Computed values

[DFT (PBEsol)] single copper atom on the (10-10) face of ruthenium: shortest distance to an Ru atom at the transition state of the lowest-barrier hop = 2.33 Å, transition-state height above the clean surface's topmost atom, for the lowest-barrier hop = 1.54 Å, net atomic charge from Bader analysis at the saddle of the easiest hop = 0.06 e, absolute value of the Hirshfeld-projected spin moment on the adatom, easiest-hop TS = 0.00 μ_B